DFT results

We ran TASK on an O vacancy with added H near the interface of monoclinic HfO2(001) on amorphous SiO2 (m-HfO2 side of interface 1, defect-interface separation 2.5 Å) (remark: one site in one model; a metastable level in HSE06; a nearby site is lower; a lower state of another sort isn't counted; the same calculation in HSE06 missed its lab check) and found that its thermodynamic transition level ε(+1/0) referenced to the valence band maximum of monoclinic HfO2 is 4.41 eV.